trigonal BIn5N3P3 in P3m1, Mg at the In position (site 4 of 5), 20% Mg-doped by DFT (LDA) → DOS near EF (about ±0.4 eV) 0.260 states/eV per atom
orthorhombic Ag5In3 in Cmmm by DFT-r2SCAN → DOS near EF (about ±0.4 eV) 0.299 states/eV per atom